{"compound": "ordered CdSe0.5Te0.5", "space_group": "R3m", "system": "(11-20) slab, film 9.1 angstroms in thickness", "method": "optB88-vdW", "remark": "doubtful: it includes the strain energy of another functional's geometry", "surface energy [J/m²]": 0.38}
{"compound": "Ni3Fe", "space_group": "I4/mmm", "system": "(1 0 0) slab, film 5.2 angstroms in thickness", "method": "PW91", "remark": "doubtful: it includes the strain energy of another functional's geometry", "surface energy [J/m²]": 2.58}
{"compound": "TiSiO4", "space_group": "Cmmm", "system": "(0 1 0) slab, film 6.3 angstroms in thickness", "method": "DFT-r2SCAN", "surface energy [J/m²]": 0.96}
{"compound": "ordered Ta0.5Nb0.5As0.5P0.5", "space_group": "Imm2", "system": "(0 1 0) slab, film 3.4 angstroms in thickness", "method": "PET-OMAD-S (machine-learned potential)", "surface energy [J/m²]": 2.09}
{"compound": "MoFe2B4", "space_group": "Immm", "system": "(0 0 1) slab, film 12.5 angstroms in thickness", "method": "WC", "remark": "doubtful: it includes the strain energy of another functional's geometry", "surface energy [J/m²]": 2.78}
{"compound": "D019 WIr3", "system": "(0001) slab, film 11.0 angstroms in thickness", "method": "DFT (LDA)", "remark": "doubtful: it includes the strain energy of another functional's geometry", "surface energy [J/m²]": 3.15}
{"compound": "NbWO4", "space_group": "I-4m2", "system": "(100) surface, 8.0 Å film", "method": "PET-OMAD-S (machine-learned potential)", "surface energy [J/m²]": 1.40}
{"compound": "rutile MoO2", "space_group": "P42/mnm", "system": "(001) surface, 4.7 Å film", "method": "PET-OMat-S (machine-learned potential)", "remark": "doubtful: the cells may differ in a second way, such as a distortion that only some of them made, so their differences needn't come from the stated change", "surface energy [J/m²]": 2.03}
{"compound": "WMoN", "space_group": "I41md", "system": "(110) surface, 7.5 Å film", "method": "DFT-r2SCAN", "remark": "doubtful: it includes the strain energy of another functional's geometry", "surface energy [J/m²]": 2.85}
{"compound": "orthorhombic CaTiO3", "space_group": "Pnma", "system": "(100) surface, 10.9 Å film", "method": "DFT-PBEsol", "surface energy [J/m²]": 1.06}
{"compound": "Ti3CN2", "space_group": "P21/m", "system": "(1 0 0) slab, film 10.5 angstroms in thickness", "method": "DFT (LDA)", "remark": "doubtful: it includes the strain energy of another functional's geometry", "surface energy [J/m²]": 3.51}
{"compound": "LiGaGe", "space_group": "P63mc", "system": "(11-20) slab, film 10.5 angstroms in thickness", "method": "DFT (LDA)", "remark": "doubtful: it includes the strain energy of another functional's geometry", "surface energy [J/m²]": 0.92}